Calculated properties

r²SCAN+U predicts that Co₃Cr₃Te₂O₁₆ (space group Cm) has a total spin mag. moment incl. SO coupling of 7.00 μB per formula unit.
r2SCAN gives the Mössbauer hyperfine parameters of 193Ir in Y₂Ni₃IrP₄ (space group P-4m2) an Ir quadrupole splitting of -2.37 mm/s, an EFG tensor eigenvalue V_zz for Ir of -15.4 ×10²¹ V/m² and a η of the EFG at Ir of 0.00.
r2SCAN predicts that Au4SnSb (space group F-43m) has an EFG tensor eigenvalue V_zz for Au of -27.5 ×10²¹ V/m², a η of the EFG at Au of 0.00, a modulus of the gold nuclear quadrupole coupling e²Qq/h of 364 MHz and a highest zero-field quadrupole resonance frequency of the Au nuclei of 182 MHz.
r²SCAN with spin–orbit coupling predicts that conduction-band electrons in SrSb₂ (space group P2₁/m) (remark: The undoped crystal's own electrons and holes change the coefficient by 10 μV/K or more up to 10¹⁹ per cm³ at 300 K, up to 10²⁰ at 600 K and up to 10²⁰ at 900 K, and the second set's often at heavier doping and lower temperature too. Those values hang on the gap, and on giving electrons and holes the same relaxation time. r2SCAN usually makes a gap too narrow) has a Seebeck coefficient S at T = 300 K and doping concentration 1e+18 cm⁻³ of -25 μV/K.